{"compound": "C3NTa6 (10-17) surface", "space_group": "R3", "method": "r²SCAN+rVV10", "surface formation energy [J/m²]": 3.47}
{"compound": "AlLiOY2 (211) surface", "space_group": "P4/mmm", "method": "r²SCAN", "surface formation energy [J/m²]": 1.33}